{"formula": "V₃Al₃Bi₂Sb", "sg": "C2", "xc": "DFT (PBE)", "average distance between Bi and its 14 nearest neighbours [Å]": 3.089, "average distance between Sb and its 14 nearest neighbours [Å]": 3.074}